First-principles data

Within r2SCAN, the (11-20) surface of SrAlGe in P-6m2 (10.7 Å film) is found to have a mean distance to the nearest neighbour of 2.776 Å, a distance between the film's outermost nuclei of 9.130 Å and a shortest distance between two atoms of 2.445 Å.

Within PBEsol, orthorhombic WHfO4 (100) in Cmmm (6.8 Å film) is found to have a density of states within about 0.2 eV of the Fermi level of 0.311 states/eV per atom.

Within HSE06@PBE, a free-standing 2D crystal of orthorhombic ordered W0.5Mo0.5S2 in Pmmn (2 layers) is found to have an electron affinity of 3.74 eV.

Within PBE, the (110) surface of WFe2Al in Fm-3m (8.3 Å film) (remark: not the ground state) is found to have a mean distance to the nearest neighbour of 2.459 Å, a distance between the film's outermost nuclei of 6.548 Å and a shortest distance between two atoms of 2.423 Å.

In3AlGaAsSb4 in Cm was studied in PBE, where its volume equals 32.3 Å³ per atom.

Within r2SCAN, tetragonal Au2LaSi2 (100) in I4/mmm (8.8 Å film) (remark: doubtful: it includes the strain energy of another functional's geometry) is found to have a surface energy of 1.22 J/m².

Within SevenNet-l3i5+D3(BJ) (machine-learned potential), a neutral v_Cl center (1-fold site) in monoclinic ordered CsGeCl1.5Br1.5 in Cm (30-atom cell, from the pure elements) is found to have a defect formation energy of 2.49 eV.

Within PBE, Sr substituting for La (next to 3 Au and 4 Pt) in La2PtAu in Amm2 (12.5% Sr) is found to have a density of states within about 0.4 eV of the Fermi level of 0.774 states/eV per atom.

Measurements on undoped SnZnP2 (chalcopyrite, I-42d) find a band gap of 1.45 eV. A neutral v_Sn center in tetragonal SnZnP2 in P-4m2 (32-atom cell) was studied in PBEsol+D3(BJ) (remark: doubtful: the moment doesn't fit the electron count, so bands are partly filled on this k-mesh), where its calculated widest gap near the Fermi level equals 0.263 eV and its calculated gap between filled and empty levels equals 0.000 eV.

trigonal LuF3 (0001) in P-3c1 (6.8 Å film) was studied in optB88-vdW (remark: doubtful: it includes the strain energy of another functional's geometry), where its surface energy equals 0.75 J/m².

tetragonal AlKTe2 (101) in I4/mcm (8.0 Å film) was studied in PBE+D3 (remark: doubtful: it includes the strain energy of another functional's geometry), where its surface energy equals 0.48 J/m².

Within vdW-DF, the (11-20) surface of ScInO3 in R3c (10.8 Å film) is found to have an electron affinity of 4.46 eV.

Within PBE, Bi substituting for Te (site 3 of 3) in Te5Se in P2 (1 in 20) (remark: doubtful) is found to have a substitution energy of -0.04 eV.

Within PBE, cubic MnS (001) in Fm-3m (14.9 Å film) (remark: not the ground state) is found to have a net moment of 2.11 μB per atom.

Measurements on the (111) surface of CaF2 (Fm-3m) find a surface energy of 0.45 J/m² ((111) face, 298 K). Within r2SCAN+D4, cubic CaF2 (111) (9.4 Å film) is found to have a surface energy of 0.55 J/m².

Within PBE, the (10-10) surface of PbSnS2 in R-3m (6.0 Å film) is found to have a mean distance to the nearest neighbour of 2.657 Å, a distance between the film's outermost nuclei of 5.419 Å and a shortest distance between two atoms of 2.435 Å.